DFT results

Compound  Symmetry  Functional  Band gap by PBE0 [eV]  lab value
Na4FeO5  P-1  PBE0  3.22  -
rhombohedral MnSeO3  No. 148  PBE0  4.91  -
rhombohedral Li3BeBrF4  No. 160  PBE0  8.10  -
tetragonal RbCrF3 perovskite  I4/mcm  PBE0  4.71  -
hexagonal La2O3  No. 164  PBE0  6.03  band gap = 5.4 eV
ThSbSe2  P-3m1  PBE0  1.71  -
orthorhombic Cs2InCl5  No. 63  PBE0  4.99  -
CaAlH5  C2/c  PBE0  4.83  -